r2SCAN meta-GGA gives BaHfAs2O8 (space group C2/m, monoclinic) a lowest optical phonon at the zone centre (negative if imaginary) of 27.08 cm⁻¹, a mean electronic relative permittivity of 3.041 and a long-wavelength refractive index (mean over directions) of 1.744. TPSS predicts that NaZr2SbTe2 (space group R-3m, rhombohedral) has a calculated band gap of 0.00 eV. r2SCAN+D3(BJ)-ATM predicts that Bi3SbO2Se4 (space group Cm) has an electron effective mass of 0.31 m_e. DFT (PBEsol) gives ZrPbO4 (space group I4_1md, tetragonal) a volume of 13.4 Å³/atom. r2SCAN+D4 gives BaSiO3 (space group R-3m, rhombohedral) (under uniaxial strain of -4.5% in the [1-100] direction, other dimensions fixed) an energy relative to the unstrained cell of 23.57 meV/atom and a uniaxial stress, positive in tension of -15.11 GPa. PET-MAD-S 1.6 (machine-learned potential) predicts that KCdCl2Br (space group P4/mmm, tetragonal) has a lowest optical phonon at the zone centre (negative if imaginary) of -42.50 cm⁻¹. r2SCAN-L predicts that W2Ta2C3 (space group C2/m, monoclinic) (remark: doubtful: it includes the strain energy of another functional's geometry) has a formation energy of -0.33 eV/atom. SCAN+rVV10 predicts that Sr3CaS4 (space group Cmmm, orthorhombic) has a volume of 26.2 Å³/atom. DFT (PBEsol) gives IrPd (space group P-6m2, hexagonal) (remark: without LO-TO splitting) a highest zone-center phonon of 214 cm-1. DFT (PBEsol) gives Lu3InC6N12 (space group R3, rhombohedral) a shear modulus (Hill average) of 26.69 GPa, a Young's modulus (Hill average) of 72.30 GPa, a highest zone-centre vibration of the computed cell of 2238 cm⁻¹, an energy of mixing from Lu2C3N6 and In2C3N6 in the R-3c structure of 5.199 meV/atom, a Poisson's ratio (Hill average) of 0.354 and a longitudinal speed of sound in a polycrystal of 5.143 km/s. DFT-LDA gives PdIn (space group P6_3/mmc, hexagonal) (lattice parameters set to AuIn values) a density of states within about 0.2 eV of the Fermi level of 0.378 states/eV per atom and a mean Fermi velocity of 8.421 10⁵ m/s. r2SCAN meta-GGA gives BaRh3B2 (space group P6/mmm, hexagonal) a formation energy of -0.49 eV/atom. r2SCAN meta-GGA gives CaMg5N4 (space group C2, monoclinic) (remark: doubtful) a hole mass (harmonic mean over directions) of 0.533 m_e. r2SCAN+SOC predicts that Zr3CN (space group R-3, rhombohedral) has a calculated band gap of 0.00 eV. HSE06+D3(BJ) predicts that Hf2ThO3I6 (space group Cm, monoclinic) has a bulk modulus of 54 GPa. DFT (PBEsol) predicts that NbO (space group P4/nmm, tetragonal) (lattice parameters set to VO values) has a density of states within about 0.2 eV of the Fermi level of 0.361 states/eV per atom and a mean Fermi velocity of 6.798 10⁵ m/s.